DFT results

HSE06 predicts that Ag2OF3 in P-1 has a theoretical least direct gap of 1.84 eV.

r2SCAN+rVV10 predicts that K₂NaScAs₂ in Ibam, No. 72 has a theoretical least direct gap of 1.64 eV.

HSE06 gives Li2BaSiSe4 in I-42m a theoretical least direct gap of 2.81 eV and a theoretical band gap with spin-orbit coupling of 2.80 eV. Measurements on it find a band gap of 2.47 eV (tetragonal).

HSE06 gives LiGaVO₄ in C2/m, No. 12 a theoretical least direct gap of 2.65 eV.

HSE06 gives Li₄MnOF₅ in C2/m, No. 12 a theoretical least direct gap of 4.12 eV.

HSE06 predicts that PbGe₃Br₈ in R3̄m, No. 166 has a theoretical least direct gap of 3.00 eV, a theoretical band gap with spin-orbit coupling of 2.87 eV and a theoretical least direct gap with spin-orbit coupling of 2.87 eV.

HSE06 gives copper molybdate in P1̄, No. 2 a theoretical least direct gap of 3.73 eV.

HSE06 predicts that Li₇OsO₆ in P1, No. 1 has a theoretical least direct gap of 2.89 eV.

HSE06 predicts that KNaOsO4 in I-4 has a theoretical least direct gap of 2.78 eV, a theoretical band gap with spin-orbit coupling of 2.54 eV and a theoretical least direct gap with spin-orbit coupling of 2.71 eV.

HSE06 gives Cs2CuAuCl6 in I4/mmm a theoretical least direct gap of 0.88 eV, a theoretical band gap with spin-orbit coupling of 0.88 eV and a theoretical least direct gap with spin-orbit coupling of 0.93 eV.

HSE06 predicts that Rb2MnCrS4 in Fddd has a theoretical least direct gap of 1.93 eV.

HSE06 gives CdMnBr₄ in P2/m, No. 10 a theoretical least direct gap of 3.94 eV.

r2SCAN+rVV10 gives C2H5Cl in P21/c a theoretical least direct gap of 6.04 eV.

HSE06 gives TiFeIrGa in F4̄3m, No. 216 a theoretical least direct gap of 0.93 eV.

HSE06 gives RbNaFeCl₄ in P2₁, No. 4 a theoretical least direct gap of 3.76 eV.

HSE06 predicts that C₁₀H₂₂Cl₆Ga₂Se₂ in P1̄, No. 2 has a theoretical least direct gap of 5.59 eV and a theoretical band gap with spin-orbit coupling of 5.57 eV.

HSE06 predicts that CH₃N₄NaO₂ in P2₁/c, No. 14 has a theoretical least direct gap of 5.28 eV and a theoretical band gap with spin-orbit coupling of 5.28 eV.

HSE06 predicts that Cs₂In₄O₇ in P3̄1m, No. 162 has a theoretical least direct gap of 3.12 eV and a theoretical band gap with spin-orbit coupling of 3.02 eV.

HSE06 gives BaLaCrO₄ in I4mm, No. 107 a theoretical least direct gap of 3.86 eV.

r2SCAN+U gives Cs₂MoF₇ in C2/c, No. 15 a theoretical least direct gap of 1.84 eV.

HSE06 predicts that PbBiInCl₆ in P3̄1c, No. 163 has a theoretical least direct gap of 2.89 eV, a theoretical band gap with spin-orbit coupling of 2.07 eV and a theoretical least direct gap with spin-orbit coupling of 2.07 eV.

HSE06 predicts that RaSrMn₂O₆ in P6₃/mmc, No. 194 has a theoretical least direct gap of 3.48 eV and a theoretical band gap with spin-orbit coupling of 3.40 eV.

HSE06 gives LiV₄O₁₀ in P1, No. 1 a theoretical least direct gap of 2.19 eV.

HSE06 predicts that Cs2PuI2Br4 in I4/mmm has a theoretical least direct gap of 1.84 eV.